Computed values

According to r2SCAN+rVV10, monoclinic NH4Sm(C2O4)(SO4)·H2O (P2_1/c) has a per-atom electron population of the occupied C(2p) states of 1.8, a carbon 2p band centre (filled states only, valence band top at zero) of -6.30 eV, a per-atom electron population of the occupied S(3p) states of 1.2, a sulfur 3p band centre (filled states only, valence band top at zero) of -5.80 eV, a per-atom electron population of the occupied O(2p) states of 4.8 and an oxygen 2p band centre (filled states only, valence band top at zero) of -2.93 eV.